DFT results

We ran LDA on CaSnC$_2$O$_6$ (No. 148) and found that its absorption edge at α = 10 μm⁻¹ is 3.451 eV, its 589 nm reflectivity is 13.06 %, its 589 nm refractive index is 2.132, its k (589 nm) is 0.000, its 193 nm refractive index is 2.305 and its k (193 nm) is 1.027.
When C$_6$H$_4$BBrO$_2$ (No. 15) (biaxially strained by -2.25% in the (001) plane, cell otherwise fixed) is calculated with HSE06+D3, the average nearest-neighbour interatomic distance is 1.243 Å, the distance from hydrogen to the closest atom in its first coordination shell is 1.080 Å and the maximum first-shell bond length around hydrogen is 1.082 Å.
When ordered Mg$_{0.4}$Cd$_{0.4}$Zn$_{0.2}$S (No. 1) (ordered, space group P1, 60% unlike pairs) is calculated with mBEEF (remark: doubtful: it includes the strain energy of another functional's geometry), the energy relative to the Cm ordering is -1.685 meV per atom.
We ran PET-OMat-S (machine-learned potential) on Sn$_{13}$C (No. 119) and found that its elastic tensor component C$_{44}$ is 27.35 GPa, its ν$_H$ is 0.288, its empirically estimated Vickers hardness is 2.936 GPa, its longitudinal sound velocity v$_l$ (polycrystalline) is 3.434 km s⁻¹, its S-wave velocity of the polycrystalline material is 1.873 km s⁻¹ and its Debye temperature derived from elastic moduli is 193.3 K.
We ran r2SCAN on ordered In$_{0.6}$Al$_{0.4}$Sb$_{0.4}$As$_{0.6}$ (No. 44) and found that its ρ$_{calc}$ is 5.031 g/cc, its average nearest-neighbour interatomic distance is 2.624 Å, its a-axis lattice constant is 4.318 Å, its cell parameter along the b axis is 4.336 Å, its unit-cell edge length c is 30.55 Å and its average nearest-neighbor distance at the 4-coordinate Sb site is 2.749 Å.
We ran PBEsol on HfZnGa (No. 194) (remark: without LO-TO splitting) and found that its highest Γ-point phonon frequency is 257 cm⁻¹.
When S8Ta2VW (P3m1, #156) is calculated with rev-vdW-DF2, the largest local spin magnetic moment μ$_{spin}$ is 0.802 μB.
We ran rVV10 on Fe$_2$CrCSn (No. 123) ((001)-plane biaxial strain: +2%) and found that its strain energy is 10.85 meV per atom and its average in-plane normal stress (+ tensile, − compressive) is 7.102 GPa.
When NbAg$_3$ (No. 129) (uniaxially strained by -1.5% along [001], zero transverse strain) is calculated with PBEsol, the N(E) within ~0.2 eV of E$_F$ is 0.436 states/eV per atom, the strain energy is 2.489 meV per atom and the uniaxial stress σ (positive in tension) is -2.932 GPa.
We ran HSE06 on MgHg$_2$S$_3$ (No. 9) (-1.2% uniaxial strain parallel to [010]) and found that its calculated band gap is 1.66 eV.
When FePt4Zn (P4/mmm) is calculated with PBEsol+DMFT, the maximum PM-phase persistent d-shell moment is 2.606 μB and the largest instantaneous d-shell magnetic moment is 2.825 μB.
We ran PET-OMat-S (machine-learned potential) on VTiTaC$_3$ (No. 44) and found that its formation enthalpy is -0.67 eV/atom.
When CsRbCdNiF$_6$ (No. 216) ((001)-layered antiferromagnetic order) is calculated with HSE06 (remark: doubtful: it includes the strain energy of another functional's geometry), the energy with respect to the ferromagnetically initialized state is -1.99 meV per Ni atom.
When C$_8$H$_6$S$_2$ (No. 14) is calculated with SOGGA11 (remark: doubtful: it includes the strain energy of another functional's geometry), the formation enthalpy is 0.10 eV/atom.
We ran r2SCAN on Sr$_3$Cd$_2$SnGe (No. 44) and found that its V/N is 32.1 A^3/atom.
When Al$_5$Te$_6$ (No. 12) is calculated with PBEsol, the V/N is 25.2 A^3/atom.